Simulation summary

WC gives V2Pt3Zn in P4/mmm, no. 123 (+1.6% biaxial (110) strain at constant perpendicular cell length) a DOS within ~0.2 eV of EF of 0.637 states/eV per atom. PET-OMat-S (machine-learned potential) gives Ag2MgGeSe3Te in Cm a formation energy per atom of -0.40 eV/atom. WC predicts that SrBaHfVO6 in F-43m, no. 216 (ISPIN = 1) has a DOS within ~0.4 eV of EF of 0.406 states/eV per atom and a ΔE with respect to the FM-initialized state of 65.26 meV per V atom. r2SCAN meta-GGA gives Ni9ZnSb2 in P4/mmm, no. 123 a polycrystalline transverse sound velocity of 2.982 km s⁻¹ and a θD^el of 432.8 K. DFT (PBEsol) gives Pb5Zn2Se2Te5 in R3m, no. 160 an atomic volume of 28.8 Å³ per atom. DFT (PBEsol) gives Ag3AsSe3 in R3c, no. 161 a calculated smallest valence-to-conduction band gap at the same k-point of 0.892 eV. DFT (PBEsol) predicts that CdScAu in P-62m, no. 189 (remark: without LO-TO splitting) has a top zone-centre optical mode of 204 cm-1. DFT (PBEsol) gives hexagonal lanthanum oxide (remark: doubtful) a harmonic average of the effective mass of holes over crystal directions of 1.560 m_e. MACE-MPA-0 (machine-learned potential) predicts that Au2CoSn in Fm-3m (remark: not the ground state) has a formation energy per atom of 0.21 eV/atom. GLLB-SC gives ordered Al1.5Ga0.5Se3 in Cm, no. 8 ((001) plane strained biaxially by -1.5%) a harmonic average of the effective mass of holes over crystal directions of 0.507 m_e. r2SCAN meta-GGA gives FeCoPd4Mn10 in C2/m, no. 12 (remark: doubtful: it relaxed to a cell whose proportions differ from the given one's by over 8%) a net spin moment of 1.71 μ_B/atom. DFT (PBEsol) gives ordered SnS0.6Se0.4 in Immm, no. 71 (using the Pb5S3Se2 cell parameters) a mean nearest-neighbor separation of 2.960 Å and a mean Sn-site bond distance (CN = 6) of 2.992 Å. HSE06 hybrid DFT predicts that Ta5WRu6 in Immm has an atomic volume of 15.5 Å³ per atom. HLE17 predicts that dry ice (carbon dioxide) (pressurized to 1 GPa) (remark: doubtful) has an electron effective mass m* of 1.02 m_e. DFT (PBEsol) gives NiIrSn8 in C222 an atomic volume of 22.4 Å³ per atom. r2SCANh predicts that Pb2Zn2SeTe3 in P-4m2 (at 1.5 GPa) has a calculated Eg of 0.45 eV. AK13 predicts that tritin tetroxide (Sn3O4) in P21/c, no. 14 ([001] axis strained uniaxially by -1.5%) has an electron effective mass m* of 0.61 m_e. DFT (PBEsol) predicts that Ir2NiCuAl2 in P4mm, no. 99 ([110] axis strained uniaxially by -2.4%) has an atomic volume of 12.5 Å³ per atom. rVV10 gives Ga2S3 in Cm (+1.6% uniaxial strain along [001]) a calculated Eg of 1.29 eV. Experimentally, unstrained Ga2S3 (Cc) has a band gap of 3.4 eV. r2SCAN meta-GGA gives Zr2NiBiP in P63/mmc a formation energy per atom of -0.87 eV/atom. r2SCAN meta-GGA gives Pb2SnZnSe4 in Pm, no. 6 a mean Sn-site bond distance (CN = 4) of 2.897 Å. DFT (PBEsol) gives Zr5Ir4Co in P4/mmm, no. 123 a net spin moment of 0.05 μ_B/atom. HSE06 hybrid DFT gives Ta5VCr2 in I4/mmm, no. 139 ((110) plane strained biaxially by +3%) a calculated Eg of 0.00 eV. LDA+U predicts that CuCoP2O7 in C2, no. 5 (pressurized to 16 GPa) has a largest local magnetic moment (spin contribution) of 2.709 μ_B.